{"formula": "Ca2Cl2OS", "sg": "C2, monoclinic", "xc": "HSE06+D3", "remark": "doubtful: the cell and its end members may not have kept one structure", "mixing enthalpy with respect to C2/m CaOCl and C2/m CaSCl [meV per atom]": -54.52}
{"formula": "Co2FeNi2", "sg": "R3m, rhombohedral", "case": "(11-20) slab, slab thickness = 7.4 Å", "xc": "DFT (r2SCAN)", "near-Fermi-level density of states (DOS, window half-width ≈ 0.2 eV) [states/eV per atom]": 0.826, "spin polarization near the Fermi level [%]": -65.41, "maximum atom-resolved spin moment [μ_B]": 3.257}
{"formula": "ordered Ta0.5Nb0.5SnS2Se2", "sg": "P-1, triclinic", "xc": "rVV10", "formation energy [eV/atom]": -0.65}
{"formula": "Cu2Pd", "sg": "I4/mmm, tetragonal", "case": "(001) slab, slab thickness = 17.8 Å", "xc": "vdW-DF-cx", "near-Fermi-level density of states (DOS, window half-width ≈ 0.2 eV) [states/eV per atom]": 0.303}
{"formula": "GaRu3Ti2", "sg": "P4/mmm, tetragonal", "case": "(101) slab, slab thickness = 11.5 Å", "xc": "r²SCAN+SOC", "near-Fermi-level density of states (DOS, window half-width ≈ 0.2 eV) [states/eV per atom]": 0.463}
{"formula": "AgAuK2Te2", "sg": "P-6m2, hexagonal", "case": "(11-20) slab, slab thickness = 4.7 Å", "xc": "hybrid DFT (HSE06)", "calculated direct band gap [eV]": 2.461}
{"formula": "RuCoNiAl", "sg": "I-4m2", "case": "(100) surface, 7.2 Å film", "xc": "hybrid DFT (HSE06)", "near-Fermi-level density of states (DOS, window half-width ≈ 0.2 eV) [states/eV per atom]": 0.235, "spin polarization near the Fermi level [%]": 8.03, "maximum atom-resolved spin moment [μ_B]": 1.999}
{"formula": "Ca2Ni4InSb3", "sg": "P-4m2", "case": "neutral Ni vacancy (site 1 of 3), 30-atom cell, from the pure elements", "xc": "hybrid DFT (HSE06)", "remark": "doubtful: it includes the strain energy of another functional's geometry", "energy of formation [eV]": 0.61}
{"formula": "Cu2LaO4Y", "sg": "P-3m1, trigonal", "case": "(11-20) slab, slab thickness = 5.5 Å", "xc": "DFT (r2SCAN)", "ionization potential (IP) [eV]": 3.52}
{"formula": "Cu4NbPd", "sg": "F-43m, cubic", "case": "neutral Nb monovacancy, 24-atom supercell", "xc": "r²SCAN+SOC", "near-Fermi-level density of states (DOS, window half-width ≈ 0.4 eV) [states/eV per atom]": 0.454}
{"formula": "CuAlSe2", "sg": "R3m", "case": "(11-20) surface, 5.9 Å film", "xc": "DFT-PBEsol", "surface formation energy [J m-2]": 0.37}
{"formula": "AuGaSc", "sg": "P-62m, hexagonal", "case": "Zn-on-Ga substitution, doped with 11.1% zinc", "xc": "DFT-PBEsol", "near-Fermi-level density of states (DOS, window half-width ≈ 0.4 eV) [states/eV per atom]": 0.354}